Task: estimate the r2SCAN result for Sb substituting for Cu in delafossite YCuO2 (space group R-3m) (1 in 7) (remark: doubtful: the result may have an error that comes from the set-up or the analysis).
Answer: maximum local spin moment 0.278 μ_B

Q: What does r²SCAN+D3(BJ) give for neutral Ga on the Sc site (Ga_{Sc}) in Ga1 N1 Sc1 Y2 (space group P4/mmm) (30-atom cell)?
A: The DOS within ~0.4 eV of E_F is 0.426 states/eV per atom.

Task: estimate the PBEsol result for Sb substituting for Bi (Sb_{Bi}) in Ba1 Bi4 In1 (space group F-43m) (25% Sb).
Answer: reflectance R at λ = 589 nm 68.79 %, refractive index at a wavelength of 589 nm 2.364, k (589 nm) 4.356, refractive index at a wavelength of 193 nm 0.595 and k (193 nm) 1.904

Task: estimate the HSE06 result for Ag1 Al2 Au2 La1(10-10) (space group P-3m1) (11.5 Å film).
Answer: calculated E_gap 0.00 eV

Q: What does r2SCAN give for Ag1 Sc1 Se1 Sr1 Te2(010) (space group Cmcm) (14.1 Å film)?
A: The calculated E_gap is 1.16 eV.

Q: What does HSE06 give for a sheet of Cu2CrS4 (space group I-42m) (1 layer) (remark: doubtful: it includes the strain energy of another functional's geometry)?
A: The enthalpy of formation is -0.26 eV per atom.

Task: estimate the r2SCAN result for neutral Cd on the Zn site (Cd_{Zn}) in Cd1 S1 Te2 Zn2 (space group I-4m2) (30-atom cell, from the pure elements).
Answer: defect formation enthalpy ΔH_f 0.05 eV

Task: estimate the HSE06 result for Bi2 La4 Sb2 Sc3 Zr1 (space group C2).
Answer: DOS within ~0.4 eV of E_F 0.921 states/eV per atom